Formula; Symmetry; Method; Result
antiperovskite Co3SnC; Pm-3m; r2SCAN; "crystallographic density Dx 9.13 g/cm3; energy above the convex hull of competing phases 148 meV/atom; cohesive energy 4.86 eV per atom; total DOS at the Fermi energy 0.33 per eV per atom"
tetragonal Nb1 Ni15 Sb4; P4/mmm; r2SCAN; "crystallographic density Dx 9.70 g/cm3; energy above the convex hull of competing phases 39 meV/atom; cohesive energy 4.44 eV per atom; total DOS at the Fermi energy 0.71 per eV per atom"
monoclinic Cd1 Cu2 Ge1 Se2 Te2; C2; r2SCAN; "crystallographic density Dx 5.85 g/cm3; energy above the convex hull of competing phases 21 meV/atom; cohesive energy 3.10 eV per atom"
dehydroxylated pyrophyllite (Al2Si4O11); P-1; r²SCAN+rVV10; "crystallographic density Dx 2.62 g/cm3; energy above the convex hull of competing phases 56 meV/atom; cohesive energy 6.52 eV per atom"